DFT results

According to r2SCAN+rVV10, vanadium substituting for Mn in tetragonal Mn-Co-Ni compound Mn2CoNi9 (P4/mmm) (1 in 8) (remark: doubtful) has an average DOS within approximately ±0.4 eV of the Fermi level of 0.771 states/eV per atom, a degree of spin polarisation around E_F of -50.22 %, a net spin magnetic moment per cell of 57.02 μ_B and a highest spin magnetic moment among all atomic sites of 3.693 μ_B.
According to HSE06, a neutral Nb vacancy (V_Nb) (17-fold site) in hexagonal Nb5BGe3 (P63/mcm) (36-atom cell) has an average DOS within approximately ±0.4 eV of the Fermi level of 0.372 states/eV per atom.
According to HSE06, tetragonal AgBSe2(110) surface (I-42d) (6.0 Å film) has a computed smallest direct gap of 2.544 eV.
According to PBEsol, monoclinic Sr-Ag-Ga compound SrAg3Ga2(110) surface (C2/m) (12.4 Å film) has a surface energy γ of 0.96 J m⁻².